{"compound": "Sr3As2 (tristrontium diarsenide)", "space_group": "P-3m1", "method": "r²SCAN", "remark": "doubtful: it relaxed to a cell whose proportions differ from the given one's by over 8%", "hole mass (harmonic mean over directions) [m_e]": 0.444, "shear modulus (Hill average) [GPa]": 11.86, "Young's modulus (Hill average) [GPa]": 30.66, "elastic constant C11 [GPa]": 66.48, "elastic constant C12 [GPa]": 30.95}
{"compound": "Ge1 Hf2 O8 Pb1", "space_group": "Cmmm", "method": "r²SCAN", "hole mass (harmonic mean over directions) [m_e]": 1.950}
{"compound": "Cd4 Mg1 Se1 Te4", "space_group": "Imm2", "method": "GGA-PBEsol", "hole mass (harmonic mean over directions) [m_e]": 0.218, "shear modulus (Hill average) [GPa]": 13.64, "Young's modulus (Hill average) [GPa]": 36.92, "Poisson's ratio (Hill average)": 0.353, "longitudinal speed of sound in a polycrystal [km/s]": 3.338}
{"compound": "Be1 Na1 P1", "space_group": "P-6m2", "method": "r²SCAN", "remark": "doubtful", "hole mass (harmonic mean over directions) [m_e]": 0.610}
{"compound": "As4 Cs3 H4 Rb1", "space_group": "P1", "method": "r²SCAN", "hole mass (harmonic mean over directions) [m_e]": 0.581, "highest zone-centre vibration of the computed cell [cm⁻¹]": 2036, "energy of mixing from CsAsH and RbAsH in the C2/m structure [meV/atom]": 3.404}
{"compound": "Fr1 Lu1 Te2", "space_group": "P6_3/mmc", "method": "r²SCAN+D3(BJ)", "hole mass (harmonic mean over directions) [m_e]": 0.406}
{"compound": "Cs2AuCl", "space_group": "P4/mmm", "method": "DFT-LDA", "hole mass (harmonic mean over directions) [m_e]": 0.432}
{"compound": "Li1 S2 Y1", "space_group": "P-3m1", "method": "MS2", "hole mass (harmonic mean over directions) [m_e]": 0.589}
{"compound": "K2SF6", "space_group": "Fm-3m", "method": "GGA-PBEsol", "remark": "doubtful", "hole mass (harmonic mean over directions) [m_e]": 5.014}
{"compound": "As2 Fr4 Zn1", "space_group": "R-3m", "method": "GGA-PBEsol", "remark": "doubtful: the gap is so narrow that the bands may be inverted", "hole mass (harmonic mean over directions) [m_e]": 0.822}
{"compound": "CdAl2O4 (cadmium aluminum oxide)", "space_group": "P-42m", "method": "GGA-PBEsol", "remark": "doubtful", "hole mass (harmonic mean over directions) [m_e]": 4.527}
{"compound": "ordered Cd0.4Hg0.6Te", "space_group": "I-4m2", "method": "HLE16", "hole mass (harmonic mean over directions) [m_e]": 0.120}
{"compound": "ordered Mo0.25W0.75O2", "space_group": "Pm-3m", "method": "r²SCAN", "remark": "doubtful", "hole mass (harmonic mean over directions) [m_e]": 0.878}
{"compound": "BaFeSeO6", "space_group": "P312", "method": "PBEsol+U", "hole mass (harmonic mean over directions) [m_e]": 2.321, "largest spin moment on one atom [μB]": 2.090}
{"compound": "Hf1 In4 O8", "space_group": "C2/m", "method": "GGA-PBEsol", "remark": "doubtful", "hole mass (harmonic mean over directions) [m_e]": 4.074}
{"compound": "Ag4 Br2 Cl1 I1", "space_group": "I-4", "method": "r²SCAN", "hole mass (harmonic mean over directions) [m_e]": 0.657, "shear modulus (Hill average) [GPa]": 2.69, "Young's modulus (Hill average) [GPa]": 7.85, "elastic constant C11 [GPa]": 34.17, "elastic constant C12 [GPa]": 31.65}
{"compound": "CuAl4InO8", "space_group": "R3m", "method": "AM05", "remark": "doubtful", "hole mass (harmonic mean over directions) [m_e]": 4.850}
{"compound": "Ca1 Cl3 In1", "space_group": "Cmcm", "method": "GGA-PBEsol", "hole mass (harmonic mean over directions) [m_e]": 1.501, "shear modulus (Hill average) [GPa]": 9.77, "Young's modulus (Hill average) [GPa]": 25.63, "Poisson's ratio (Hill average)": 0.312, "longitudinal speed of sound in a polycrystal [km/s]": 3.350}
{"compound": "Al3 Bi3 Ga2 P2", "space_group": "R3m", "method": "mTASK", "hole mass (harmonic mean over directions) [m_e]": 0.081}
{"compound": "Mg1 S2 Te4 Zn5", "space_group": "Cm", "method": "PBEsol+U", "remark": "doubtful", "hole mass (harmonic mean over directions) [m_e]": 0.515}
{"compound": "ordered Ba0.25Ca0.75Te", "space_group": "Pm-3m", "method": "mTASK", "hole mass (harmonic mean over directions) [m_e]": 0.424}
{"compound": "Ac1 Cs2 La1 S3 Se1", "space_group": "Pm", "method": "GGA-PBEsol", "remark": "doubtful", "hole mass (harmonic mean over directions) [m_e]": 0.779}
{"compound": "Mg1 Se2 Te2 Zn3", "space_group": "P3m1", "method": "r²SCAN", "hole mass (harmonic mean over directions) [m_e]": 0.339}
{"compound": "C2 O6 Rb1 Sc1", "space_group": "R-3", "method": "r²SCAN+D3(BJ)", "remark": "doubtful", "hole mass (harmonic mean over directions) [m_e]": 2.928}
{"compound": "I1 Li2 O6 Y1", "space_group": "R-3", "method": "GGA-PBEsol", "remark": "doubtful", "hole mass (harmonic mean over directions) [m_e]": 2.610}
{"compound": "Cs2 K2 S1 Se1", "space_group": "P4mm", "method": "GGA-PBEsol", "remark": "doubtful", "hole mass (harmonic mean over directions) [m_e]": 1.919}
{"compound": "K3 Rh3 Se1 Te5", "space_group": "Cm", "method": "r²SCAN", "remark": "doubtful", "hole mass (harmonic mean over directions) [m_e]": 0.665}
{"compound": "Al1 Ga1 Se3 Sr1 Te1", "space_group": "Aem2", "method": "r²SCAN", "hole mass (harmonic mean over directions) [m_e]": 0.692}
{"compound": "Si5GeSn4", "space_group": "I-4m2", "method": "TASK", "hole mass (harmonic mean over directions) [m_e]": 0.131}
{"compound": "Ag1 In1 S2 Se1 Zn1", "space_group": "P1", "method": "r²SCAN", "remark": "doubtful", "hole mass (harmonic mean over directions) [m_e]": 1.002}
{"compound": "ZnHfN2", "space_group": "I-42d", "method": "MVS", "remark": "doubtful", "hole mass (harmonic mean over directions) [m_e]": 1.130}
{"compound": "Cd1 O6 Sr2 Zn3", "space_group": "C2", "method": "HISS+SOC", "remark": "doubtful", "hole mass (harmonic mean over directions) [m_e]": 1.012}